| crystal | space group | theory | remark | ΔEf [eV per atom] |
|---|---|---|---|---|
| rhombohedral Ni3 Pb1 S2 Sn1 | R-3m, no. 166 | AM05 | - | -0.37 |
| rhombohedral Ni1 Ru1 | R-3m, no. 166 | PW91 | doubtful: it includes the strain energy of another functional's geometry | 0.17 |
| HfSnO4 | Cmmm | PBE | doubtful: it includes the strain energy of another functional's geometry | -2.47 |
| orthorhombic O4 Si1 Sn1 | Pnc2, no. 30 | SevenNet-0+D3(BJ) (machine-learned potential) | doubtful: it relaxed to a cell whose proportions differ from the given one's by over 8% | -2.14 |